formula  space group  theory  result
Sc5AlGaN7  R3m  PET-OMat-S (machine-learned potential)  ΔH_f -1.6 eV per atom
HfSiO4 (hafnium orthosilicate)  Cmmm  GW (G₀W₀@PBE)  calculated direct band gap 3.763 eV